Within SCAN, tetragonal Y3PdLi2 (space group P4/mmm, tetragonal) is found to have a DOS near EF (about ±0.4 eV) of 0.889 states/eV per atom.

Within r2SCAN+rVV10, TiTaGe (space group I4/mmm) is found to have a formation enthalpy of -0.54 eV per atom.

tetragonal BaZnAsF (space group P4/nmm, tetragonal) was studied in PBEsol, where its formation enthalpy equals -1.91 eV per atom.

Within GW (G₀W₀@HSE06), tetragonal calcium selenate (space group I41/amd, tetragonal) is found to have a calculated VBM–CBM gap of 7.62 eV.

hexagonal RbBeAs (space group P-6m2, hexagonal) was studied in SCAN, where its calculated Eg (direct) equals 1.204 eV.

Within PBEsol, monoclinic Sr2Sc3InO8 (space group Cm, monoclinic) is found to have a mean atomic volume of 12.6 Å³ per atom.

Within rVV10, monoclinic iodine monobromide (space group P21/c, monoclinic) (4 GPa) is found to have a calculated Eg (direct) of 1.111 eV.

monoclinic yttria (+1.12% shear, axes [100] and [010]) was studied in DD-RSH-CAM, where its calculated Eg (direct) equals 7.276 eV. In the lab, unstrained Y2O3 (cubic, Ia-3) shows a band gap of 5.6 eV.

orthorhombic HfGe (space group Pnma, orthorhombic) was studied in HSE06, where its lowest ω_opt(Γ) (< 0 if imaginary) equals 79.93 cm^-1.

triclinic Rb2I2BrCl (space group P-1, triclinic) (2/2 superlattice) was studied in PBEsol, where its mean atomic volume equals 41.9 Å³ per atom.

Within PBEsol, cubic SrCaAuSb (space group F-43m, cubic) is found to have a C44 of 19.11 GPa, a νH of 0.278, a polycrystalline longitudinal elastic wave velocity vl of 3.420 km s⁻¹, a polycrystalline transverse sound velocity of 1.897 km s⁻¹ and a Debye temperature (elastic) of 208.7 K.

Sr2CN2F2 (space group P-3m1) (-1% uniaxial strain along [1-100]) was studied in PBEsol, where its lowest ω_opt(Γ) (< 0 if imaginary) equals 70.42 cm^-1.